rhombohedral Cd1 Cl8 In3 Na3 (space group R3̄m) was studied in r2SCAN with spin–orbit coupling, where its r2SCAN gap with the coupling equals 2.59 eV.
B3N3H6Cl6 (space group Pnma) was studied in r2SCAN+rVV10, where its energy above hull equals 16 meV/atom, its cohesive energy equals 4.05 eV/atom and its density equals 1.96 g/cm³. Measurements on B3N3H6Cl6 (Pnma) find a density of 1.87 g/cm³ (single crystal).
orthorhombic Ba8 Ir1 Pd1 Pt2 (space group Cmmm) was studied in r²SCAN, where its states at the Fermi level equals 0.41 per eV per atom.
Within r2SCAN+rVV10, cubic Cl8 Pb3 Ra1 (space group Pm3̄m) is found to have an electron density of states mass of 1.1 m_e, an effective density of conduction states at 300 K of 2.8e+19 per cm³, a distance to the next conduction band of 0.84 eV, a hole mass of 1.5 m_e, a hole density of states mass of 3.2 m_e and an effective density of valence states at 300 K of 1.4e+20 per cm³.
tetragonal Sc5 Se4 Sn1 (space group I4/m) was studied in r²SCAN, where its nearest neighbours (Sc–Se) equals 2.74 Å and its nearest neighbours (Sc–Sn) equals 2.78 Å.
Within r²SCAN, monoclinic C19 Er10 Ru10 (space group Cm) is found to have a unscreened plasma energy of free electrons of 1.81 eV, a least unscreened plasma energy over polarisations of 0.51 eV, a lowest plasmon of 17.56 eV, a sunlight absorbed by an opaque piece of 55 %, a daylight through a 10 nm film of 30 % and a width of hyperbolic range of 0.00 eV.
Within r2SCAN with spin–orbit coupling, triclinic As1 O2 (space group P1̄) is found to have a valence spin splitting of 0.00 meV, a valence spin splitting coefficient α of 0.00 eV Å, a conduction spin splitting of 0.00 meV and a conduction spin splitting coefficient α of 0.00 eV Å.
Within r²SCAN, monoclinic As3 Cr1 Mo1 (space group C2/m) is found to have a nearest neighbours (As–As) of 2.44 Å, a nearest neighbours (Cr–As) of 2.48 Å and a nearest neighbours (Mo–As) of 2.52 Å.
Within r²SCAN, Ni2Pt6Au (space group C2/m) is found to have a mean Bader basin volume (Ni) of 10.4 Å³, a mean Bader basin volume (Pt) of 16.1 Å³ and a mean Bader basin volume (Au) of 16.0 Å³.
Within r²SCAN, triclinic Al1 H1 Na2 O9 Si3 (space group P1̄) is found to have a mean Bader basin volume (Na) of 9.1 Å³, a mean Bader basin volume (Al) of 3.5 Å³, a mean Bader basin volume (H) of 1.3 Å³, a mean Bader basin volume (Si) of 2.8 Å³ and a mean Bader basin volume (O) of 18.2 Å³.
monoclinic Ge3 Se2 Te1 (space group P2₁/m) was studied in r2SCAN+rVV10, where its mean Bader charge (Ge) equals 0.60 e, its mean Bader charge (Te) equals -0.39 e and its mean Bader charge (Se) equals -0.70 e.
SrPtAuIn (space group R3m) was studied in r²SCAN, where its resistivity times mean free path along worst axis equals 30.9 ×10⁻¹⁶ Ω m².